Calculations on TcNi2 (space group Immm, No. 71) with r2SCAN meta-GGA yield a cell volume per atom of 12 Å³ per atom. Calculations on the (0001) LiScS2 surface (space group R-3m, No. 166) with r2SCAN meta-GGA yield a γ_surf of 0.5 J/m^2. Calculations on Ba2ScIrO6 (space group Fm-3m, No. 225) with r2SCAN meta-GGA yield a largest atomic magnetic moment of 0.82 Bohr magnetons, a Js of 0.17 T, a spin polarization ratio at the Fermi energy (absolute value) of 100 % and a magnetic energy difference ΔE = E_other − EFM (lowest-energy other order) of 39 meV per magnetic atom. Calculations on Cs2SnAs2 (space group Ibam, No. 72) with r2SCANh, of the electrons alone, at long wavelengths yield a linear birefringence of 0.537 and an index of refraction of 2.344. With r2SCAN meta-GGA, we obtain for Zr2CO (space group C2/c, No. 15) a cell volume per atom of 13 Å³ per atom. With r2SCAN meta-GGA, we obtain for delafossite CuRhO2 (space group R-3m) a formation energy from the elements of -0.8 eV atom⁻¹. With Boltzmann equation in r2SCAN+rVV10, we obtain for Bi2MnS4 (space group C2/m, No. 12) an off-diagonal fraction κOD/κL at room temperature (BTE, r2SCAN) of 20.00 % and a mean fractional phonon linewidth at room temperature from r²SCAN Boltzmann transport calculations of 5.50 %. Calculations on the (102) surface of AgZn2InTe4 (space group I-42m) with r2SCAN meta-GGA yield an ionization potential of 5.3 eV. With strained cells' levels (r2SCAN, without spin-orbit coupling), we obtain for ZnBeGe2N4 (space group Pc) (temperature: 900, bands: hse06, carriers: electrons, doping: 19) an electron deformation potential of 6.1 eV. Calculations on MgPd7Au4 (space group P-1, No. 2) with DFT (PBEsol) yield a modulus of rigidity (G) of 54 GPa and a Young's modulus of 147 GPa. With r2SCAN+rVV10, we obtain for Cu4TiTe4 (space group I-42m, No. 121) a formation energy from the elements of -0.3 eV atom⁻¹. Calculations on Zr4TlC2 (space group Cmcm, No. 63) with r2SCAN meta-GGA yield a cell volume per atom of 17 Å³ per atom.